low-density a-InGaZnO4 model with ρ = 4.75 g·cm⁻³, Zn atom (bonded to 3 O; 3.90 Å from the defect) at an O vacancy holding one H (charge -1; as H on metal; the missing O was bonded to 2 In and 1 Ga; nearest metals Ga at 1.8 Å, In at 2.2 Å, Zn at 2.7 Å, Ga at 3.0 Å and In at 3.2 Å) by r2SCAN (remark: not checked against measurements; a learned potential made the glass; it may ionize in a larger cell; metals trap two of the electrons, and in HSE06 such forms are almost never as stable as charge +1; without the cell's charged background, about 0.2 eV higher per unit of positive charge; with the core hole its sign may differ) -> Zn 1s XPS binding energy shift (initial-state approximation) referenced to the mean of all Zn sites in the defect-free film 0.54 eV, initial-state chemical shift of the Zn 1s XPS binding energy from the same atom's defect-free value 0.03 eV